{"formula": "ScInO3", "sg": "R3c", "xc": "OFR2", "formation energy [eV per atom]": -2.66}
{"formula": "MnP-type zirconium monotelluride", "xc": "r2SCAN", "formation energy [eV per atom]": -1.02}
{"formula": "scandium orthoniobate (ScNbO4)", "sg": "P2_12_12", "xc": "SevenNet-0 (machine-learned potential)", "formation energy [eV per atom]": -3.01}
{"formula": "NbVRu3Ge2", "sg": "R3m", "case": "1 + 1 superlattice", "xc": "PBEsol", "formation energy [eV per atom]": -0.40}
{"formula": "Sc3GeS2", "sg": "Immm", "xc": "LDA", "remark": "doubtful: it includes the strain energy of another functional's geometry", "formation energy [eV per atom]": -1.73}
{"formula": "TaNbNi3", "sg": "P4mm", "case": "1/1 SL", "xc": "LDA", "remark": "doubtful: it includes the strain energy of another functional's geometry", "formation energy [eV per atom]": -0.26}
{"formula": "Ta8CuAuGa2", "sg": "P42_12", "case": "2/2 SL", "xc": "MACE-MPA-0 (machine-learned potential)", "formation energy [eV per atom]": -0.08}
{"formula": "EuCaMgPAs", "sg": "Cmc21", "xc": "PBEsol", "formation energy [eV per atom]": -1.10}
{"formula": "LuScMn2Ru2Ge4", "sg": "C222", "xc": "HSE06", "remark": "doubtful: it includes the strain energy of another functional's geometry", "formation energy [eV per atom]": -0.57}
{"formula": "Fe2Pt2NiAuCu2", "sg": "P-4m2", "case": "2/2 SL", "xc": "r2SCAN+rVV10", "remark": "doubtful: it includes the strain energy of another functional's geometry", "formation energy [eV per atom]": -0.16}
{"formula": "SnSi2Ge2C", "sg": "Pc", "case": "2/2 SL", "xc": "PBEsol", "formation energy [eV per atom]": 0.33}
{"formula": "ordered Al0.5In0.5Se", "sg": "P4/mmm", "case": "1/1 SL", "xc": "r2SCAN", "formation energy [eV per atom]": -0.44}
{"formula": "Rb2Pb2AsBi", "sg": "P3m1", "xc": "HSE06", "formation energy [eV per atom]": -0.32}
{"formula": "SrCuGaN", "sg": "P4/nmm", "xc": "HSE06", "formation energy [eV per atom]": -0.38}
{"formula": "ordered Ta1.5Nb1.5Zn", "sg": "R-3", "case": "2/2 SL", "xc": "r2SCAN", "formation energy [eV per atom]": 0.02}
{"formula": "Rb2Pt3Se4", "sg": "Fmmm", "xc": "WC", "remark": "doubtful: it includes the strain energy of another functional's geometry", "formation energy [eV per atom]": -0.65}
{"formula": "ordered Na0.5Li0.5CaCl3", "sg": "R3", "case": "2/2 SL", "xc": "PBEsol", "formation energy [eV per atom]": -2.20}
{"formula": "Na2NiCuAs2", "sg": "P-6m2", "xc": "r2SCAN+rVV10", "formation energy [eV per atom]": -0.25}
{"formula": "Ta4Al3Si3", "sg": "P2/m", "case": "1 + 1 superlattice", "xc": "r2SCAN", "formation energy [eV per atom]": -0.27}
{"formula": "3R-niobium(IV) selenide", "xc": "HSE06+D3(BJ)", "remark": "doubtful: it includes the strain energy of another functional's geometry", "formation energy [eV per atom]": -0.95}
{"formula": "K2Au4AsP", "sg": "I-4", "case": "1 + 1 superlattice", "xc": "PET-OMat-S (machine-learned potential)", "formation energy [eV per atom]": -0.38}
{"formula": "PbZnSe2", "case": "2D form", "xc": "mBEEF", "remark": "doubtful: it includes the strain energy of another functional's geometry", "formation energy [eV per atom]": -0.42}
{"formula": "TiAg3", "sg": "Pmmn", "xc": "MS0", "remark": "doubtful: it includes the strain energy of another functional's geometry", "formation energy [eV per atom]": -0.01}
{"formula": "Zr4C", "sg": "Pm-3m", "xc": "BEEF-vdW", "formation energy [eV per atom]": -0.27}
{"formula": "Hf2InN", "sg": "R-3m", "xc": "MS0", "remark": "doubtful: it includes the strain energy of another functional's geometry", "formation energy [eV per atom]": -1.05}
{"formula": "InCu5", "sg": "P-3m1", "xc": "MACE-MPA-0 (machine-learned potential)", "formation energy [eV per atom]": 0.22}
{"formula": "ScInNb2O8", "sg": "P2", "case": "1 + 1 superlattice", "xc": "r2SCAN", "formation energy [eV per atom]": -2.87}
{"formula": "Hf2V2FeRuNi2", "sg": "Pmm2", "case": "1/1 SL", "xc": "MS-B86bl", "remark": "doubtful: it includes the strain energy of another functional's geometry", "formation energy [eV per atom]": -0.27}
{"formula": "Ti2Ni", "sg": "I4/mmm", "experiment": "Ti2Ni (Fd-3m): formation enthalpy = -20 kcal/mol, or -0.289 eV/atom (298 K)", "xc": "RPA@r2SCAN", "formation energy [eV per atom]": -0.28}
{"formula": "BaCaZn2Bi2H2", "sg": "Pm", "case": "1 + 1 superlattice", "xc": "PET-OMAD-S+D3(BJ) (machine-learned potential)", "formation energy [eV per atom]": -0.54}
{"formula": "NbCu2", "sg": "Fd-3m", "xc": "r2SCAN", "remark": "doubtful", "formation energy [eV per atom]": 0.12}
{"formula": "HfMn4Zn", "sg": "F-43m", "xc": "LDA", "remark": "doubtful: it includes the strain energy of another functional's geometry", "formation energy [eV per atom]": -0.11}